Simulation summary

| crystal | system | theory | remark | E_saddle w.r.t. isolated dangling bond (q = 0) + H₂(g) + hole at the GaN VB edge [eV] |
|---|---|---|---|---|
| three-Ga-backed N dangling-bond trap near the HfO₂-on-GaN(0001) interface | 1.1 Å into the GaN from interface 2, the N face, (000-1), of GaN against HfO2, total charge +1, reaction: N-H + H on an anion → bare N + H2 | HISS | one path at one site in one model; the bonds that change differ from those named; may include a change elsewhere in the stack; more than one step, with one saddle converged; a lower spin state wasn't relaxed; not checked against measurements | 0.82 |